{"formula": "bare Cu(111) surface", "case": "reaction [C4H10O3P]* + HfCl4 → Cl* + [C4H10O3P]HfCl3* at a full inhibitor layer of butylphosphonic acid (bound by BuPO3H2 → PC4H10O3* + ½ H2; 5.4 per nm²), 1.48 nm² cell, gas at 10 Pa", "xc": "transition-state theory on optB88-vdW//r2SCAN+rVV10", "remark": "not checked against measurements; a higher saddle may lie on the way; an inhibitor lifts off the surface, over an unknown barrier; from a constrained structure, not a true saddle; includes a rearrangement of the surface; the product can fall back, so it assumes a further step that takes 1 s; the top may be a constrained point on the way into the layer; with estimated vibrations", "log10(r_net / s⁻¹) per site at 150 °C, competing reactions neglected": -13.2, "log10(r_net / s⁻¹) per site at 250 °C, competing reactions neglected": -13.1, "log10(r_net / s⁻¹) per site at 350 °C, competing reactions neglected": -13.1}
{"formula": "β-Si3N4(10-10) surface terminated with 4.5 NH2 and 4.5 NH per nm²", "case": "band of the symmetric N-H stretch of hydrogen-bonded NH2 bonded to Si (6 modes per cell), 1.3 nm² cell", "xc": "HSE06-D3(BJ)", "mean internuclear distance r of the bonds taking part in the stretch [Å]": 1.015}
{"formula": "rutile TiO2 with 1 Ba for Ti and 1 O vacancy in 8 formula units", "case": "lowest arrangement found, stress-free, space group Cm, the ideal rutile cell's axes a ≤ b", "xc": "r2SCAN+rVV10", "remark": "not checked against measurements; the rutile cell is partly reconstructed; undoped rutile TiO2 comes out much too soft; includes local shifts around the defects", "average a-axis polar displacement of titanium atoms [Å]": 0.008, "average Ti polar off-centering along b [Å]": 0.008, "mean Ti polar displacement along the c axis [Å]": 0.015, "ionic polarisation (point-charge model, formal valences) [μC/cm2]": 6.5}
{"formula": "gaseous WEtCl5", "case": "name: pentachloro(ethyl)tungsten", "xc": "binary-encounter-Bethe (BEB) theory on Hartree-Fock orbitals with an ωB97M-V threshold", "remark": "not checked against measurements; Hartree-Fock's electronic state may differ from DFT's", "electron collisional ionisation rate coefficient in a Maxwellian plasma with kT_e = 2 eV [m³/s]": 3.5e-16, "electron collisional ionisation rate coefficient in a Maxwellian plasma with kT_e = 3 eV [m³/s]": 3.5e-15, "electron collisional ionisation rate coefficient in a Maxwellian plasma with kT_e = 5 eV [m³/s]": 2.7e-14, "electron collisional ionisation rate coefficient in a Maxwellian plasma with kT_e = 10 eV [m³/s]": 1.6e-13}
{"formula": "an isolated pair of neutral Sc and Cr atoms", "case": "lowest electronic state found, classical scattering by the repulsive part of the potential, by centre-of-mass energy", "xc": "scalar-relativistic PBE0", "remark": "not checked against measurements", "momentum-transfer cross section at 100 eV [Å²]": 2.98, "momentum-transfer cross section at 300 eV [Å²]": 1.81, "momentum-transfer cross section at 1000 eV [Å²]": 0.973, "momentum-transfer cross section at 3000 eV [Å²]": 0.467}
{"formula": "gas-phase electron-impact dissociative ionization TaHF + e⁻ → F⁺ + TaH + 2e⁻", "xc": "CCSD(T)//ωB97X-D3(BJ)", "remark": "not checked against measurements; includes a large, rough spin-orbit shift; a ground state's spin is unsure", "thermochemical threshold E_th(0 K) [eV]": 23.62}
{"formula": "3C-SiC", "sg": "F-43m", "case": "Ta atom occupying a C lattice site, charge +3, Ta relaxed off the site, like an interstitial beside a vacancy, no free-carrier scattering, 1e20 defects/cm³", "xc": "HSE06 (partly with r2SCAN force constants) + T-matrix and Boltzmann transport", "remark": "the same calculation in r2SCAN missed its lab check on dopants that give free carriers; may not be converged in the phonon mesh", "lattice thermal conductivity at 300 K with defect scattering from the mass difference only [W m-1 K-1]": 172}
{"formula": "OH adsorbed on Mo(321)", "case": "1.11 nm² cell", "xc": "r2SCAN+rVV10//rev-vdW-DF2", "E_f per adsorbate at 0.9 nm⁻² (average, referenced to H2O(g) and H2(g)) [eV]": -1.99, "E_f per adsorbate at 3.6 nm⁻² (average, referenced to H2O(g) and H2(g)) [eV]": -1.98, "E_f per adsorbate at 5.4 nm⁻² (average, referenced to H2O(g) and H2(g)) [eV]": -1.93, "E_f per adsorbate at 7.2 nm⁻² (average, referenced to H2O(g) and H2(g)) [eV]": -1.81, "E_f per adsorbate at 9.0 nm⁻² (average, referenced to H2O(g) and H2(g)) [eV]": -1.71, "E_f per adsorbate at 10.8 nm⁻² (average, referenced to H2O(g) and H2(g)) [eV]": -1.61}